First-principles data

A Ga atom (neighbours O at 1.83, 1.86, 1.88 and 1.93 Å; nearest metal Zn at 2.79 Å; 3.61 Å from the defect) at interstitial H (charge 0; as H on metal; nearest metals Zn at 1.7 Å, Ga at 2.8 Å, Ga at 2.8 Å, Zn at 3.0 Å and Zn at 3.1 Å) in In-Ga-Zn oxide (amorphous, 1:3:2 metal atomic ratio) was studied in LAK on r2SCAN geometries (remark: a learned potential made the glass; the structure isn't a minimum in HSE06; the isotropic part lacks core polarization; this form is never the stable one in HSE06), where its isotropic ⁶⁹Ga hyperfine coupling equals -38.6 MHz, its principal ⁶⁹Ga hyperfine value (smallest in size) equals -36.7 MHz, its principal ⁶⁹Ga hyperfine value (middle in size) equals -39.3 MHz and its principal ⁶⁹Ga hyperfine value (largest in size) equals -39.9 MHz.
Within HSE06 on r2SCAN geometries, a Ga atom (neighbours O at 1.87, 1.88, 1.98, 1.99 and 2.01 Å; nearest metal Ga at 2.71 Å; 4.67 Å from the defect) at an O vacancy holding one H (charge 0; as H on metal; the missing O was bonded to 3 Ga and 1 Zn; nearest metals Ga at 1.6 Å, Ga at 1.9 Å, Ga at 2.3 Å, Zn at 2.7 Å and Ga at 3.4 Å) in amorphous gallium zinc oxide with an atomic Ga:Zn ratio of 5:1 (remark: not checked against measurements; a learned potential made the glass; this method's Ga and In couplings were 30 to 70% too small in two measured radicals; the isotropic part lacks core polarization; this form is never the stable one in HSE06) is found to have an isotropic ⁶⁹Ga hyperfine coupling of 23.5 MHz, a principal ⁶⁹Ga hyperfine value (smallest in size) of 22.6 MHz, a principal ⁶⁹Ga hyperfine value (middle in size) of 22.7 MHz and a principal ⁶⁹Ga hyperfine value (largest in size) of 25.3 MHz.
A Ga atom (neighbours O at 1.83, 1.86, 1.88 and 1.89 Å; nearest metal Ga at 2.85 Å; 1.79 Å from the defect) at an O vacancy (charge +1; the missing O was bonded to 3 Ga; nearest metals Ga at 1.8 Å, Ga at 1.8 Å, Ga at 1.9 Å, Ga at 3.4 Å and Ga at 3.5 Å) in amorphous Ga2O3 was studied in LAK on r2SCAN geometries (remark: not checked against measurements; a learned potential made the glass; the isotropic part lacks core polarization; this form is never the stable one in HSE06), where its isotropic ⁶⁹Ga hyperfine coupling equals 15.1 MHz, its principal ⁶⁹Ga hyperfine value (smallest in size) equals 7.2 MHz, its principal ⁶⁹Ga hyperfine value (middle in size) equals 9.7 MHz and its principal ⁶⁹Ga hyperfine value (largest in size) equals 28.5 MHz.
A Ga atom (neighbours O at 1.92, 1.92, 1.94, 1.95 and 1.97 Å; nearest metal Ga at 2.84 Å; 4.21 Å from the defect) at an O vacancy (charge +1; the missing O was bonded to 1 Ga and 3 Zn; nearest metals Ga at 1.6 Å, Zn at 2.0 Å, Zn at 2.0 Å, Zn at 2.6 Å and Zn at 3.5 Å) in In-Ga-Zn oxide (amorphous, 1:3:6 metal atomic ratio) was studied in LAK on r2SCAN geometries (remark: not checked against measurements; a learned potential made the glass; the isotropic part lacks core polarization; this form is never the stable one in HSE06), where its isotropic ⁶⁹Ga hyperfine coupling equals 43.7 MHz, its principal ⁶⁹Ga hyperfine value (smallest in size) equals 40.8 MHz, its principal ⁶⁹Ga hyperfine value (middle in size) equals 41.5 MHz and its principal ⁶⁹Ga hyperfine value (largest in size) equals 48.9 MHz.
A Ga atom (neighbours O at 1.84, 1.88, 1.99 and 2.22 Å; nearest metal Ga at 2.82 Å; 1.76 Å from the defect) at an O vacancy (charge +1; the missing O was bonded to 3 Ga; nearest metals Ga at 1.6 Å, Ga at 1.8 Å, Ga at 2.4 Å, Ga at 3.6 Å and Ga at 3.7 Å) in In-Ga-Zn oxide (amorphous, 1:4:1 metal atomic ratio) was studied in HSE06 on r2SCAN geometries (remark: not checked against measurements; a learned potential made the glass; this method's Ga and In couplings were 30 to 70% too small in two measured radicals; the isotropic part lacks core polarization; this form is never the stable one in HSE06), where its isotropic ⁶⁹Ga hyperfine coupling equals 781 MHz, its principal ⁶⁹Ga hyperfine value (smallest in size) equals 731 MHz, its principal ⁶⁹Ga hyperfine value (middle in size) equals 736 MHz and its principal ⁶⁹Ga hyperfine value (largest in size) equals 876 MHz.
Within r2SCAN, a Ga atom (neighbours O at 1.77, 1.83 and 1.83 Å; H at 1.73 Å; nearest metal Zn at 2.73 Å; 1.73 Å from the defect) at an O vacancy holding two H (charge +1; as two H on metals; the missing O was bonded to 2 Ga and 1 Zn; nearest metals Zn at 1.8 Å, Ga at 1.9 Å, Ga at 2.2 Å, Ga at 3.0 Å and Ga at 3.3 Å) in amorphous gallium zinc oxide with an atomic Ga:Zn ratio of 2:1 (remark: a learned potential made the glass; the structure isn't a minimum in HSE06; this method's Ga and In couplings were 30 to 70% too small in two measured radicals; the isotropic part lacks core polarization; this form is never the stable one in HSE06) is found to have an isotropic ⁶⁹Ga hyperfine coupling of -44.9 MHz, a principal ⁶⁹Ga hyperfine value (smallest in size) of 2.6 MHz, a principal ⁶⁹Ga hyperfine value (middle in size) of -66.0 MHz and a principal ⁶⁹Ga hyperfine value (largest in size) of -71.3 MHz.
A Ga atom (neighbours O at 1.82, 1.83, 1.83 and 1.90 Å; nearest metal Zn at 2.97 Å; 4.44 Å from the defect) at an O vacancy (charge +1; the missing O was bonded to 1 In and 3 Zn; nearest metals In at 1.6 Å, Zn at 1.9 Å, Zn at 2.3 Å, Zn at 2.4 Å and Ga at 3.6 Å) in a-InGaZnO4 cooled at a rate of 270 × 10¹² K/s was studied in r2SCAN (remark: not checked against measurements; a learned potential made the glass; this method's Ga and In couplings were 30 to 70% too small in two measured radicals; the isotropic part lacks core polarization; this form is never the stable one in HSE06), where its isotropic ⁶⁹Ga hyperfine coupling equals 66.9 MHz, its principal ⁶⁹Ga hyperfine value (smallest in size) equals 61.9 MHz, its principal ⁶⁹Ga hyperfine value (middle in size) equals 62.1 MHz and its principal ⁶⁹Ga hyperfine value (largest in size) equals 76.7 MHz.
Within LAK on r2SCAN geometries, a Ga atom (neighbours O at 1.79, 1.85 and 1.87 Å; nearest metal Ga at 2.60 Å; 1.61 Å from the defect) with the most spin in its sphere at an O vacancy (charge +1; the missing O was bonded to 3 Ga; nearest metals Ga at 1.6 Å, Ga at 1.9 Å, Ga at 2.7 Å, Zn at 3.2 Å and Zn at 3.2 Å) in amorphous gallium zinc oxide with an atomic Ga:Zn ratio of 1:1 (remark: not checked against measurements; a learned potential made the glass; the isotropic part lacks core polarization; this form is never the stable one in HSE06) is found to have an isotropic ⁶⁹Ga hyperfine coupling of 966 MHz, a principal ⁶⁹Ga hyperfine value (smallest in size) of 893 MHz, a principal ⁶⁹Ga hyperfine value (middle in size) of 897 MHz and a principal ⁶⁹Ga hyperfine value (largest in size) of 1107 MHz.
A Ga atom (neighbours O at 1.86, 1.95, 2.04 and 2.20 Å; nearest metal In at 2.90 Å; 1.87 Å from the defect) with the most spin in its sphere at an O vacancy holding one H (charge 0; as H on metal; the missing O was bonded to 2 In and 1 Ga; nearest metals In at 1.8 Å, Ga at 1.9 Å, In at 2.4 Å, Ga at 3.2 Å and Ga at 3.3 Å) in amorphous indium gallium oxide with an atomic In:Ga ratio of 1:2 was studied in HSE06 on r2SCAN geometries (remark: not checked against measurements; a learned potential made the glass; it may ionize in a larger cell; this method's Ga and In couplings were 30 to 70% too small in two measured radicals; the isotropic part lacks core polarization; this form is never the stable one in HSE06), where its isotropic ⁶⁹Ga hyperfine coupling equals 2625 MHz, its principal ⁶⁹Ga hyperfine value (smallest in size) equals 2570 MHz, its principal ⁶⁹Ga hyperfine value (middle in size) equals 2571 MHz and its principal ⁶⁹Ga hyperfine value (largest in size) equals 2734 MHz.
A Ga atom (neighbours O at 1.86, 1.87 and 1.88 Å; nearest metal Zn at 2.79 Å; 1.86 Å from the defect) with the most spin in its sphere at an O vacancy (charge +1; the missing O was bonded to 1 In, 1 Ga and 1 Zn; nearest metals Zn at 1.7 Å, Ga at 1.9 Å, In at 2.7 Å, Zn at 3.3 Å and Zn at 3.3 Å) in In-Ga-Zn oxide (amorphous, 5:1:6 metal atomic ratio) was studied in r2SCAN (remark: not checked against measurements; a learned potential made the glass; it may ionize in a larger cell; this method's Ga and In couplings were 30 to 70% too small in two measured radicals; the isotropic part lacks core polarization; this form is never the stable one in HSE06), where its isotropic ⁶⁹Ga hyperfine coupling equals 1457 MHz, its principal ⁶⁹Ga hyperfine value (smallest in size) equals 1400 MHz, its principal ⁶⁹Ga hyperfine value (middle in size) equals 1402 MHz and its principal ⁶⁹Ga hyperfine value (largest in size) equals 1569 MHz.
Within HSE06 on r2SCAN geometries, a Ga atom (neighbours O at 1.80, 1.83 and 1.84 Å; nearest metal Zn at 3.08 Å; 1.89 Å from the defect) at an O vacancy (charge +1; the missing O was bonded to 2 Ga and 1 Zn; nearest metals Ga at 1.6 Å, Ga at 1.9 Å, Zn at 2.1 Å, Zn at 3.0 Å and In at 3.2 Å) in amorphous In-Ga-Zn oxide (In:Ga:Zn = 2:1:2) (remark: not checked against measurements; a learned potential made the glass; this method's Ga and In couplings were 30 to 70% too small in two measured radicals; the isotropic part lacks core polarization; this form is never the stable one in HSE06) is found to have an isotropic ⁶⁹Ga hyperfine coupling of 298 MHz, a principal ⁶⁹Ga hyperfine value (smallest in size) of 266 MHz, a principal ⁶⁹Ga hyperfine value (middle in size) of 268 MHz and a principal ⁶⁹Ga hyperfine value (largest in size) of 360 MHz.
Within HSE06 on r2SCAN geometries, a Ga atom (neighbours O at 1.85, 1.90, 1.93, 1.94 and 2.02 Å; nearest metal In at 3.02 Å; 2.66 Å from the defect) at interstitial H (charge 0; as H on metal; nearest metals In at 2.1 Å, Ga at 2.7 Å, In at 2.8 Å, In at 3.2 Å and Ga at 3.2 Å) in amorphous indium gallium oxide with an atomic In:Ga ratio of 2:1 (remark: a learned potential made the glass; the structure isn't a minimum in HSE06; this method's Ga and In couplings were 30 to 70% too small in two measured radicals; the isotropic part lacks core polarization; this form is never the stable one in HSE06) is found to have an isotropic ⁶⁹Ga hyperfine coupling of -35.3 MHz, a principal ⁶⁹Ga hyperfine value (smallest in size) of -34.3 MHz, a principal ⁶⁹Ga hyperfine value (middle in size) of -35.3 MHz and a principal ⁶⁹Ga hyperfine value (largest in size) of -36.4 MHz.
Within r2SCAN, a Ga atom (neighbours O at 1.77, 1.84 and 1.93 Å; nearest metal Ga at 2.82 Å; 1.97 Å from the defect) with the most spin in its sphere at an O vacancy (charge +1; the missing O was bonded to 1 In and 2 Ga; nearest metals Ga at 1.5 Å, Ga at 2.0 Å, In at 2.5 Å, Ga at 3.3 Å and Ga at 3.6 Å) in amorphous indium gallium oxide with an atomic In:Ga ratio of 1:5 (remark: not checked against measurements; a learned potential made the glass; this method's Ga and In couplings were 30 to 70% too small in two measured radicals; the isotropic part lacks core polarization; this form is never the stable one in HSE06) is found to have an isotropic ⁶⁹Ga hyperfine coupling of 1236 MHz, a principal ⁶⁹Ga hyperfine value (smallest in size) of 1173 MHz, a principal ⁶⁹Ga hyperfine value (middle in size) of 1175 MHz and a principal ⁶⁹Ga hyperfine value (largest in size) of 1360 MHz.
A Ga atom (neighbours O at 1.86, 1.89, 2.01 and 2.07 Å; nearest metal Zn at 2.84 Å; 1.97 Å from the defect) with the most spin in its sphere at an O vacancy (charge +1; the missing O was bonded to 1 Ga and 3 Zn; nearest metals Ga at 2.0 Å, Zn at 2.1 Å, Zn at 2.3 Å, Zn at 2.4 Å and Zn at 3.5 Å) in amorphous gallium zinc oxide with an atomic Ga:Zn ratio of 1:2 was studied in r2SCAN (remark: not checked against measurements; a learned potential made the glass; this method's Ga and In couplings were 30 to 70% too small in two measured radicals; the isotropic part lacks core polarization; this form is never the stable one in HSE06), where its isotropic ⁶⁹Ga hyperfine coupling equals 1514 MHz, its principal ⁶⁹Ga hyperfine value (smallest in size) equals 1469 MHz, its principal ⁶⁹Ga hyperfine value (middle in size) equals 1471 MHz and its principal ⁶⁹Ga hyperfine value (largest in size) equals 1600 MHz.
A Ga atom (neighbours O at 1.81, 1.81, 1.86 and 1.88 Å; nearest metal Zn at 3.15 Å; 4.67 Å from the defect) at an O vacancy (charge +1; the missing O was bonded to 2 Ga and 1 Zn; nearest metals Ga at 1.8 Å, Ga at 1.8 Å, Zn at 2.7 Å, Ga at 3.5 Å and Zn at 3.5 Å) in In-Ga-Zn oxide (amorphous, 2:3:1 metal atomic ratio) was studied in LAK on r2SCAN geometries (remark: not checked against measurements; a learned potential made the glass; the isotropic part lacks core polarization; this form is never the stable one in HSE06), where its isotropic ⁶⁹Ga hyperfine coupling equals 30.1 MHz, its principal ⁶⁹Ga hyperfine value (smallest in size) equals 27.2 MHz, its principal ⁶⁹Ga hyperfine value (middle in size) equals 27.7 MHz and its principal ⁶⁹Ga hyperfine value (largest in size) equals 35.4 MHz.